HSE predicts that aluminum-site phosphorus in wurtzite aluminum nitride [P6₃mc, #186] (charge -1, spin 1/2, about Cs symmetry, nucleus: Al with 4 N at 1.87 to 1.94 Å, 3.09 Å from the atom with the most spin, mean of 2 alike) (remark: this charge is never the stable one) has a quadrupole coupling constant CQ(²⁷Al) of 3.88 MHz, a quadrupole asymmetry parameter of 0.77, a Voronoi spin population of the atom of 0.005 electrons, a s-projected spin magnetization within the atom's PAW sphere of 0.001 electrons, a site-projected net spin of p character (PAW sphere) of 0.001 electrons and an atomic d spin population ρd (PAW sphere) of 0.001 electrons.
r2SCAN on HSE06 geometries gives an oxygen–aluminum divacancy in theta-alumina [C2/m, #12] (charge 0, spin 1/2, on the Al site with 4 O at a mean 1.77 Å and the O site with 3 Al at a mean 1.83 Å, about Cs symmetry, nucleus: Al with 6 O at 1.85 to 2.04 Å, 1.89 Å from the atom with the most spin, mean of 2 alike) a quadrupole coupling constant CQ(²⁷Al) of 3.19 MHz and a Voronoi spin population of the atom of -0.006 electrons.
DD-PBE0 on HSE06 geometries predicts that silicon-site aluminum in low quartz (silica) (charge +1, spin 1, about C2 symmetry, nucleus: Al with 4 O at 1.67 to 1.80 Å, part of the defect, 1.8 Å from the atom with the most spin) (remark: HSE06, which gave the structure, may spread the hole too far) has a quadrupole coupling constant CQ(²⁷Al) of -17.4 MHz and a Voronoi spin population of the atom of -0.016 electrons.